Computed values

disordered RuO2 layer on Ru(0001), with 3.8 OH per nm² (a model of ruthenium's native oxide), reaction O-H* + HfCl4 → O-HfCl3* + HCl at a full inhibitor layer of butanethiol (bound by BuSH + OH* → C4H9S* + H2O; 3.8 per nm²), less one molecule per cell,, 1.57 nm² cell by r2SCAN+rVV10 (remark: its electronic state is in doubt; one patch of a glass that a learned potential made; the reference layer relaxed to a lower form) => Bader charge on the reacting H atom in the transition state 0.45 e, Bader charge on the reacting Hf atom in the transition state 2.53 e, Bader charge on the reacting Cl atom in the transition state -0.48 e
bare (0001) face of ruthenium, reaction C8H18O3P* + H2O → OctPO3H2 + OH* at a full inhibitor layer of octylphosphonic acid (bound by OctPO3H2 → PC8H18O3* + ½ H2; 5.7 per nm²), A = 1.57 nm² per cell by r2SCAN+rVV10 (remark: other bonds change too) => Bader charge on the reacting H atom in the transition state 0.66 e
pristine TiN(100), reaction [C8H17O3P]H* + MoO2Cl2 → [C8H17O3P]MoOCl2(OH)* at a full inhibitor layer of octylphosphonic acid (bound by OctPO3H2 → PC8H18O3* + ½ H2; 5.0 per nm²), less one molecule per cell,, A = 1.78 nm² per cell by r2SCAN+rVV10 (remark: its electronic state is in doubt) => Bader charge on the reacting H atom in the transition state 0.64 e, Bader charge on the reacting Mo atom in the transition state 2.28 e
bare (110) face of tungsten, reaction [C6H5N]H* + HfCp(NMe2)3 → [C6H5N]Hf(C5H5)(NMe2)2* + HNMe2 (HfCp(NMe2)3 = (cyclopentadienyl)tris(dimethylamido)hafnium) at a full inhibitor layer of aniline (bound by aniline → C6H6N* + ½ H2; 2.7 per nm²), A = 1.48 nm² per cell by r2SCAN+rVV10 => Bader charge on the reacting H atom in the transition state 0.48 e, Bader charge on the reacting Hf atom in the transition state 2.41 e
a-HfO₂ with an OH site density of 6.7 sites/nm², reaction O-H* + GaMe3 → O-GaMe2* + CH4 (GaMe3 = trimethylgallium) at a full inhibitor layer of butanethiol (bound by BuSH + OH* → C4H9S* + H2O; 3.3 per nm²), A = 1.19 nm² per cell by r2SCAN+rVV10 (remark: one patch of a glass that a learned potential made) => Bader charge on the reacting H atom in the transition state 0.48 e, Bader charge on the reacting Ga atom in the transition state 1.45 e, Bader charge on the reacting C atom in the transition state -0.48 e
(0001) surface of wurtzite CoO bearing 5.7 bridging OH groups per square nanometre, representing cobalt native oxide, reaction O-H* + MoO2Cl2 → O-MoO2Cl* + HCl at a full inhibitor layer of aniline (bound by aniline + OH* → C6H6N* + H2O; 3.6 per nm²), A = 1.40 nm² per cell by r2SCAN+rVV10 => Bader charge on the reacting H atom in the transition state 0.42 e, Bader charge on the reacting Mo atom in the transition state 2.62 e, Bader charge on the reacting Cl atom in the transition state -0.46 e